[r2SCAN meta-GGA] the Pd vacancy on Pd-terminated Fe2P-type Pd2Si(11-20), ideal cut, lowest-energy termination (remark: not checked against measurements; the vibrations may not be converged with the k-points; this ideal face wouldn't be stable in equilibrium; the crystal distorts easily, so it may depend on the cell; may be far off, as the crystal is nearly unstable): Vineyard prefactor for hopping along [001] = 0.24 THz
[scalar-relativistic r2SCAN] isolated Be⁰–Mo⁰ atom pair, for the lowest-energy unrestricted determinant found: Nα − Nβ at R = 0.1 Å = 2, Nα − Nβ at R = 0.125 Å = 2, Nα − Nβ at R = 0.15 Å = 2, Nα − Nβ at R = 0.2 Å = 2, Nα − Nβ at R = 0.25 Å = 2, Nα − Nβ at R = 0.3 Å = 2